Simulation summary

According to r2SCAN+rVV10, a surface Ta atom (bonded to 5 N, and to O of the adsorbate; 0.5 Å below the adsorbate-free surface's top heavy atom) beside reacted acetic acid (split into C2H3O (on Ta) and OH (on Ta)) on clean cubic TaN(100) in a distorted geometry (surface concentration Γ = 0.65 nm⁻²) (remark: the thin slab distorts; the surface is metastable, as it has a lower form; other products may be lower) has a shortest bond length Ta-N of 2.09 Å, a longest bond length Ta-N of 2.30 Å and a bond length Ta-O (to the adsorbate) of 1.95 Å.